optB88-vdW gives Ca2IrRhZn4 [Amm2] (remark: doubtful: it includes the strain energy of another functional's geometry) an energy of mixing from CaRhZn2 and CaIrZn2 in the Cmcm structure of -0.094 meV/atom.